Calculations on the reaction Al-O + H2 → Al-H + H-O of one molecule with one Al-O bond in a-Zr₂Al₂O₇ (attack at Al with 4 O nearest neighbors, breaking a typical 1.73 Å bond to O, which has 2 Al and 1 Zr neighbors and bond angles of 117° and 130° with that bond) with PBE0-D3(BJ) on r2SCAN+rVV10 geometries (remark: not checked against measurements; a learned potential made the glass; other bonds change too; the search is unsure in glasses with a metal) yield an E(pre-reaction complex) − E(empty glass) − E(free molecule) of 1.17 eV. Calculations on the point defect Rh_Ga in alpha-gallium oxide in R3̄c with DFT-HSE06 (remark: less sure for a partly filled d or f shell; a charge may not be stable; the carriers may be the host's own; the host's gap may be too narrow) yield an E(+2/+3) - E_VBM of 0.24 eV and an E_CBM - E(+2/+3) of 4.40 eV. Calculations on the point defect Znᵢ in PZT 50/50 (Pb₂ZrTiO₆) in R3m (using elemental reference phases for the atomic chemical potentials) with DFT-HSE06 (remark: a lower state may be missing; not checked against measurements) yield an energy of formation for net charge +1 with the electron chemical potential at the VBM of -0.06 eV. With r2SCAN+rVV10//rev-vdW-DF2, we obtain for adsorbed SiH₃N(C(CH₃)(NCH(CH₃)₂))(CH(CH₃)₂) on CoSi₂(110) (Co/Si termination) (remark: the same calculation in rev-vdW-DF2 missed its lab check; a lower, chelated state may have been missed; some starts fell apart, so it may be short-lived) an Ead (negative = bound) of -0.99 eV. Calculations on the point defect Hf_Cd in cadmium telluride (CdTe) (charge +2, atom: Cd with 4 Te at 2.81 to 2.98 Å, 4.7 Å from the defect) with HSE06 ΔSCF on r2SCAN geometries (remark: such values missed their lab check, which had only other elements) yield a binding-energy shift of the Cd 3d photoemission peak from its position in the defect-free material of 0.60 eV. Calculations on cleavage of AlHF* into AlH* + F* on a D0₂₃ ZrAl₃(110) slab terminated by Al with optB88-vdW//rev-vdW-DF2 (remark: this method puts whole depositions too far uphill) yield a reaction energy at infinite separation of the adsorbed species of 0.17 eV. With DFT-HSE06, we obtain for the point defect Si_Mg in MgSe₈Zn₇ in F4̄3m (ordered alloy) (remark: a further charge may be stable) a max. stable charge state q of 2 e and a minimum stable charge q_min of 0.00 e. Calculations on the removal of one surface atom as H2O(g) on 2.9 HF/nm² adsorbed on fluorinated α-Al₂O₃(0001) with an initial bridging-F coverage of 15.3 nm⁻² (1.37 nm² surface cell) with rev-vdW-DF2//r2SCAN+rVV10 (remark: not checked against measurements; a rebuilt layer, which a real surface needn't reach; an upper bound) yield a lowest-energy removal cost among the sites examined, any ligands taken off the surface of 1.04 eV.